Simulation summary

PtPd2Ni [C2/m, No. 12] was studied in DFT-r2SCAN, where its net moment equals 0.51 μB/atom.

MnCl3F4 [P-1, No. 2] was studied in r²SCAN+rVV10, where its net moment equals 0.00 μB/atom.

Within DFT-r2SCAN, PtGd2RaO5 [P4/mbm, No. 127] is found to have a net moment of 0.00 μB/atom.

AlCoAg2F7 [P-1, No. 2] was studied in r²SCAN+U, where its net moment equals 0.00 μB/atom.